* interstitial H near the SiO2/Si(111) interface, within amorphous SiO2, 0.1 Å off interface 2, attached to 2 Si in charge state q = +1, to 1 Si in charge state q = -1: HISS (remark: one site in one model; the same calculation in HSE06 missed its lab check) defect level (+1/-1) above EV of silicon 1.15 eV
* a Si vacancy near the interface of HfO2 on Si(001), 0.3 Å into the Si from interface 1, the upper (001) face of Si against HfO2, at a site bonded to 2 O + 2 Si: TASK (remark: one site in one model; one charge is only metastable; includes a wider rearrangement of the stack; not converged with the cell's size; the same calculation in HSE06 missed its lab check) defect level (0/-1) above EV of silicon 1.01 eV, defect level (-2/-3) above EV of silicon 1.33 eV
* a regular Si-Si bond with added F near the interface of Si4O5N2 on Si(001), 1.0 Å into the Si from interface 1: TASK (remark: one site in one model; the defect moves or rebonds away from this site; the same calculation in HSE06 missed its lab check) defect level (+1/0) above EV of silicon 0.78 eV, defect level (0/-1) above EV of silicon 0.76 eV
* O vacancy near the interface of HfO2/SiO2 on Si(001), 0.1 Å into the amorphous SiO2 from interface 2, the first interface of SiO2 with HfO2, at a site bonded to 2 Hf + 1 Si: HISS (remark: one site in one model; not converged with the cell's size; the same calculation in HSE06 missed its lab check) defect level (+2/0) above EV of silicon 0.50 eV
* O vacancy near the interface of Hf0.5Zr0.5O2/SiO2 on Si(001), 0.1 Å into the amorphous Hf0.5Zr0.5O2 from interface 3, the second interface of SiO2 with Hf0.5Zr0.5O2, at a site bonded to 1 Si + 1 Zr: HISS (remark: one site in one model; a metastable level in HSE06; a lower structure may be missing; the same calculation in HSE06 missed its lab check) defect level (+2/+1) above EV of silicon 0.74 eV
* oxygen vacancy with added hydrogen near the interface between Al2O3 and (001) silicon, 0.2 Å into the amorphous Al2O3 from interface 1, the upper (001) face of Si against Al2O3: r²SCAN (remark: one site in one model; a metastable level in HSE06; its depth differs with its charge; the same calculation in HSE06 missed its lab check) defect level (0/-1) above EV of silicon 0.47 eV
* an N vacancy near the interface of Si3N4 on Si(111), 4.2 Å into the amorphous Si3N4 from interface 2, at a site bonded to 3 Si: TASK (remark: one site in one model; one charge is only metastable; includes a wider rearrangement of the stack; not converged with the cell's size; the same calculation in HSE06 missed its lab check) defect level (0/-1) above EV of silicon 1.43 eV